Calculated properties

According to GGA-PBEsol, NbFeSb (F-43m) (+2.25% shear strain between [001] and [110]) (remark: without LO-TO splitting) has a highest optical phonon frequency at Γ of 279 cm-1. According to r²SCAN, RuNiAl2 (P4/mmm, tetragonal) (biaxially strained by +3% in the (001) plane) has a density of states N(E) averaged over approximately E_F ± 0.2 eV of 0.315 states/eV per atom, a ⟨v_F⟩ of 5.830 10⁵ m/s, an elastic strain energy of 25.00 meV/atom and an avg. in-plane stress (+ = tension) of 10.38 GPa. According to GGA-PBE, Hf3P2S3 (P-62m, hexagonal) (biaxially strained by -4.5% in the (0001) plane) has an atomic volume of 18.2 A^3/atom. At the GGA-PBE level, 2H-ZnS shows an ε(0) of 9.2. In experiments on ZnS (cubic, F-43m), the static permittivity is 8 (298 K). At the GGA-PBE level, In4P2AsSb (Pmm2, orthorhombic) (uniaxial strain ∥ [010]: +1.5%) shows an elastic strain energy of 1.209 meV/atom and a uniaxial normal stress (compression negative) of 0.943 GPa. According to GGA-PBEsol, BeCd2S2Se (P3m1, trigonal) has a calculated direct band gap of 0.814 eV. At the DFT-LDA level, Zn3S2Te (I-4m2) (-4.5% biaxial strain in the (001) plane) shows a calculated direct band gap of 1.161 eV. According to GGA-PBEsol, NaCoO2 (Pmmn, orthorhombic) has an atomic volume of 9.6 A^3/atom.